| Compound | Symmetry | System | Method | Remark | Result |
|---|---|---|---|---|---|
| B20 nickel monosilicide | - | - | r2SCAN | - | density of states within about 0.4 eV of the Fermi level 0.321 states/eV per atom |
| Al2RuCo | Fm-3m | neutral Ru vacancy, 32-atom cell | PBEsol | doubtful | density of states within about 0.4 eV of the Fermi level 0.533 states/eV per atom |
| Ti2Hf | P-3m1 | - | PBEsol | doubtful: the average over energy may be far from the value at the Fermi level itself, and can even change the other way | density of states within about 0.4 eV of the Fermi level 1.150 states/eV per atom |
| ZrSiC2 | Pmc21 | - | PBE | - | density of states within about 0.4 eV of the Fermi level 0.060 states/eV per atom |
| NiVSi | F-43m | neutral Ni self-interstitial, 24-atom cell | PBEsol | doubtful | density of states within about 0.4 eV of the Fermi level 0.996 states/eV per atom; spin polarisation near the Fermi level 49.69 % |
| PtMo2TiS8 | P3m1 | neutral S vacancy (site 6 of 8), 36-atom cell | GFN1-xTB (tight binding) | doubtful: it relaxed to a cell whose proportions differ from the given one's by over 8% | density of states within about 0.4 eV of the Fermi level 0.579 states/eV per atom |
| Ga2CoMn | I4/mmm | neutral Mn-on-Co antisite defect, 32-atom cell | PBEsol | - | density of states within about 0.4 eV of the Fermi level 0.693 states/eV per atom; spin polarisation near the Fermi level -1.28 %; net spin moment of the cell 0.881 μB; largest spin moment on one atom 2.554 μB |
| W3GeSi5 | Fmm2 | - | PBE | - | density of states within about 0.4 eV of the Fermi level 0.150 states/eV per atom |